Simulation summary

Task: estimate the DFT-HSE06 result for BaAg<sub>2</sub>GeS<sub>4</sub> in I-42m.
Answer: magnetic moment 0.00 μB/atom

Q: What does DFT-r2SCAN give for Nb<sub>3</sub>GeN in Cmcm?
A: The crystal density is 8.38 g/cm^3, the E<sub>hull</sub> (compound itself excluded from the hull) is 28 meV/atom, the cohesive energy E<sub>c</sub> is 6.43 eV atom⁻¹ and the total DOS at the Fermi energy is 0.40 per eV per atom.

Task: estimate the DFT-r2SCAN result for ScAg4 in I4/m.
Answer: E<sub>f</sub> -0.19 eV atom⁻¹

Q: What does DFT-r2SCAN give for AcGaN in R-3m?
A: The bulk modulus is 87 GPa.

Task: estimate the DFT-r2SCAN result for BaBi<sub>2</sub>O<sub>6</sub> in P-31m.
Answer: crystal elongation from the Wulff construction 1, flatness of the equilibrium crystal shape 1.23, largest {hkl} Wulff area fraction 77 %, average surface energy γ<sub>avg</sub> of the Wulff particle 0.73 J m⁻², 5 nm particle formation energy -1.395 eV atom⁻¹ and Wulff crystal sphericity 0.93

Q: What does DFT-r2SCAN give for ZrTi<sub>5</sub>N<sub>4</sub> in C2/m?
A: The bulk modulus is 212 GPa.

Q: What does the study of doping limits (r²SCAN, against HSE06's band edges) give for Cu2GeTeS2 in Imm2?
A: The n-type doping limit (E<sub>CBM</sub> − E<sub>F</sub>) is 0.258 eV and the p-type dopability limit above the valence band edge is -0.49 eV.

Task: estimate the RPBE result for a (111) slab of Pd<sub>2</sub>Se in Pnma.
Answer: O adsorption energy (RPBE) 2.087 eV, RPBE E<sub>ad</sub>(OOH) 4.17 eV and O adsorption energy minus OOH adsorption energy (RPBE) -2.08 eV

Q: What does r²SCAN+rVV10 give for the (114) surface of NaBa8Ag7Te8F8 in I-4m2?
A: The surface energy is 0.61 J m⁻².

Q: What does DFT-r2SCAN give for the (010) surface of SrWN3 in P21/c?
A: The surface energy is 1.02 J m⁻².

Task: estimate the r²SCAN+rVV10, against HSE06's band edges result for an interstitial H atom in Cu<sub>2</sub>ZnGeTe<sub>3</sub>S in Cm.
Answer: ionisation energy of the defect's deepest level with respect to the closer band edge 0.05 eV, defect donor level below the conduction band edge 0.05 eV, acceptor ionization energy 0.44 eV and formation energy of H_i⁺ at the VBM 1.41 eV

Task: estimate the DFT-HSE06 result for LaCuZnP2 in P3m1.
Answer: computed band gap E<sub>g</sub> 0.49 eV

Q: What does r²SCAN+U give for Rb<sub>2</sub>ZrV<sub>2</sub>O<sub>8</sub> in P-3?
A: The bulk modulus is 31 GPa.

Q: What does DFT-r2SCAN give for Ca<sub>2</sub>PtRhO<sub>6</sub> in P2<sub>1</sub>/c?
A: The E<sub>f</sub> is -1.81 eV atom⁻¹.

Q: What does DFT-HSE06 give for Zr<sub>4</sub>Sb<sub>2</sub>O<sub>11</sub> in C2/c?
A: The computed band gap E<sub>g</sub> is 4.53 eV.

Task: estimate the DFT-r2SCAN result for a neutral La vacancy in LaRhIn2 in Cmcm.
Answer: vacancy-induced change in total magnetic moment 0.00 μ_B

Task: estimate the DFT-r2SCAN result for a (104) slab of tetragonal YMn2Si2 in I4/mmm.
Answer: surface energy 1.68 J m⁻²

Q: What does DFT-PBEsol give for La<sub>3</sub>Ir<sub>2</sub>B<sub>2</sub>N<sub>3</sub> in I4/mmm?
A: The magnetic moment is 0.00 μB/atom.

Task: estimate the band alignment in G0W0 (on r²SCAN's bands) result for a (011) slab of Y<sub>3</sub>TaO<sub>7</sub> in C222<sub>1</sub>.
Answer: G0W0 ionization potential of the most stable surface 7.71 eV and E<sub>vac</sub> − E<sub>CBM</sub> (G_0W_0) 1.90 eV

Q: What does DFT-r2SCAN give for a dilute Zr solute in ZrTa24W7 in Fm-3m?
A: The impurity solution enthalpy is 0.60 eV, the E<sub>sol</sub>(dopant) at the solubility limit is 0.60 eV and the dopant relaxation volume is 6.6 Å3.

Task: estimate the DFT-r2SCAN result for a (001) slab of Ag<sub>16</sub>Ge<sub>7</sub>RuO<sub>24</sub> in P1.
Answer: surface energy 0.69 J m⁻²

Q: What does DFT-r2SCAN give for TiPd<sub>3</sub>In in P4/mmm?
A: The rigidity modulus is 39 GPa and the Young modulus is 109 GPa.

Q: What does DFT-PBEsol give for an interstitial Co atom in Hf<sub>12</sub>TiN<sub>7</sub> in R-3?
A: The binding energy of an extra cobalt atom to the host lattice is -1.38 eV, the ΔV<sub>rel</sub>(Co_i) is 13.3 Å3 and the Co-induced change in net cell magnetic moment (one atom added) is 0.00 μ_B.

Task: estimate the r²SCAN+rVV10 result for Zr2Sn in I4/mcm.
Answer: V/N 22.7 Å3/atom